DFT results

wurtzite ZnO, Ag_Zn, q = +1, S = 1, approx. Cs point group by PBEsol on HSE06 geometries -> combined contribution of all silver atoms to the net spin magnetisation 0.49 electrons, combined contribution of all oxygen atoms to the net spin magnetisation 1.30 electrons, combined contribution of all zinc atoms to the net spin magnetisation 0.20 electrons
first transition state in the aqueous cleavage of the Ga-As bond of Ga(OH)2(H2O)-AsH2 (a cluster model of GaAs) by acid hydrolysis with H3O⁺, no further explicit waters, etchant at 1 mol/L, hydrolysis; at this point: H transfer by B3LYP-D4/C-PCM -> Ga-As bond distance (bond to the leaving group) 2.426 Å, magnitude of the unstable-mode frequency 1037 cm^-1
gaseous HfF4(NHMe2)⁻, doublet, anion of: (dimethylamine)tetrafluorohafnium by ωB97X-D3(BJ) (remark: the ion is at best metastable) -> Hirshfeld charge of the hafnium atom 0.38 e, least positive Hirshfeld charge at a single F center -0.35 e, highest Hirshfeld charge on any F atom -0.34 e, Hirshfeld charge on the dimethylamine ligand 0.03 e, Hf Hirshfeld spin population 0.78, minimum Hirshfeld spin population on any F atom 0.01
bare W(110), reaction Hf(NMe2)4 → C8H23HfN4* + H* (by C-H scission; Hf(NMe2)4 = tetrakis(dimethylamido)hafnium) at a full inhibitor layer of aniline (bound by aniline → C6H6N* + ½ H2; 2.0 per nm²), 1.48 nm² cell, gas at 10 Pa by transition-state theory on r2SCAN+rVV10 (remark: not checked against measurements; assumes that the H is carried off; its electronic state is in doubt; with estimated vibrations) -> log10 of the site-normalized net reaction rate in s⁻¹ at 150 °C, with competing channels neglected 0.3, log10 of the site-normalized net reaction rate in s⁻¹ at 250 °C, with competing channels neglected -1.1, log10 of the site-normalized net reaction rate in s⁻¹ at 350 °C, with competing channels neglected -2.0